DFT results

compound & case & method & remark & result \\
\hline
interstitial H in a stack of orthorhombic Hf0.5Zr0.5O2 between W(001) electrodes with 6.0 more O per nm² & 3.1 Å inside the electrode from interface 2, 7.5×10¹³ per cm² & LAK & one site in one model; only its sign was checked against measurements & electron injection barrier shift (positive = EWF increase) -0.01 eV \\
HfCl4 adsorbed on the bare (111) surface of Si in a (2×2) adatom plus rest-atom reconstruction & coverage 0.65 per nm², intact & RPBE-D3//r2SCAN+rVV10 & the same calculation in r2SCAN+rVV10 missed its lab check; partly dissociated, with a bond stretched by over 18%; at best metastable, as a reacted form is lower in r2SCAN+rVV10 & adsorption energy, defined as E(adsorbate/surface) − E(surface) − E(free adsorbate) -0.99 eV \\
gas-phase dissociative electron attachment e⁻ + AlMe3(py) → AlMe3⁻ + pyridine & py: pyridine & PBE0-D3(BJ)//ωB97X-D3(BJ) & not checked against measurements & thermochemical threshold E_th(0 K) 1.10 eV \\
*SiI4 → *SiI3 + *I on NiSi2(111) (Si-terminated) & - & harmonic transition-state theory on r2SCAN+rVV10//rev-vdW-DF2 & the same calculation in rev-vdW-DF2 missed its lab check on barriers; an adsorbate has partly split & log10 k_fwd (s⁻¹) at 200 °C 11.4; log10 k_fwd (s⁻¹) at 300 °C 11.5; log10 k_fwd (s⁻¹) at 400 °C 11.6 \\